Simulation summary

Calculations on 211 MAX phase AlCTi2 with r2SCAN+rVV10 yield a total magnetic moment per atom of 0.00 μB per atom.

Calculations on In3Se2Cl5 [R3] with r2SCAN+rVV10 yield a total magnetic moment per atom of 0.00 μB per atom.

With r2SCAN+U, we obtain for NaCo2AuO4 [P-6m2] a total magnetic moment per atom of 0.00 μB per atom.

With r2SCAN+rVV10, we obtain for monoclinic BiCaNaSe3 [Cc, monoclinic] a total magnetic moment per atom of 0.00 μB per atom.

Calculations on orthorhombic Cu2NaNbS4 [Ama2, orthorhombic] with r2SCAN+rVV10 yield a total magnetic moment per atom of 0.00 μB per atom.

Calculations on SrThO3 [Pnma] with r²SCAN yield a total magnetic moment per atom of 0.00 μB per atom.

With r2SCAN+D4, we obtain for monoclinic S4W [C2, monoclinic] a total magnetic moment per atom of 0.00 μB per atom.

Calculations on cubic Cl6TeTl2 [Fm-3m, cubic] with r2SCAN+rVV10 yield a total magnetic moment per atom of 0.00 μB per atom.

With r2SCAN+rVV10, we obtain for monoclinic AlIn3Se6 [Pm, monoclinic] a total magnetic moment per atom of 0.00 μB per atom.

Calculations on hexagonal PtRb2 [P63/mmc, hexagonal] with r2SCAN+rVV10 yield a total magnetic moment per atom of 0.00 μB per atom.

With r²SCAN, we obtain for tetragonal O8TeV2Zn [P-4, tetragonal] a total magnetic moment per atom of 0.00 μB per atom.

Calculations on rhombohedral AlSe3Si [R-3, rhombohedral] with r2SCAN+rVV10 yield a total magnetic moment per atom of 0.00 μB per atom.

Calculations on cubic TiS2 [Fd-3m] with r2SCAN+D4 yield a total magnetic moment per atom of 0.00 μB per atom.

With r²SCAN, we obtain for NbAsP [C2/m] a total magnetic moment per atom of 0.00 μB per atom.

With r2SCAN+D4, we obtain for tetragonal lanthanum sulfide chloride (LaSCl) [P4/nmm, tetragonal] a total magnetic moment per atom of 0.00 μB per atom.

Calculations on trigonal Sr2GeC3H2 [P-3m1, trigonal] with r²SCAN yield a total magnetic moment per atom of 0.00 μB per atom.

With r2SCAN+rVV10, we obtain for rock-salt lutetium monotelluride a total magnetic moment per atom of 0.00 μB per atom.

Calculations on hexagonal Al2CaP2 [P63/mmc, hexagonal] with r2SCAN+rVV10 yield a total magnetic moment per atom of 0.00 μB per atom.

With r²SCAN, we obtain for hexagonal AsLuPd [P-62m, hexagonal] a total magnetic moment per atom of 0.00 μB per atom.

With HSE06, we obtain for antiperovskite Ca3OPb [Pm-3m, cubic] a total magnetic moment per atom of 0.00 μB per atom.

Calculations on cubic Al12Mo [Im-3, cubic] with r²SCAN yield a total magnetic moment per atom of 0.00 μB per atom.

Calculations on tetragonal Ag2KPS4 [I-42m, tetragonal] with r²SCAN yield a total magnetic moment per atom of 0.00 μB per atom.

Calculations on hexagonal CuMo3Te3 [P63/m, hexagonal] with r2SCAN+rVV10 yield a total magnetic moment per atom of 0.00 μB per atom.

Calculations on Ni2Zn3Ge [Fd-3m] with r²SCAN yield a total magnetic moment per atom of 0.00 μB per atom.